DFT results

[DFT-PBEsol] cubic hafnium oxide: ΔEf = -3.56 eV/atom; vs experiment: HfO2 (phase not stated): formation enthalpy = -1113 kJ/mol (298 K)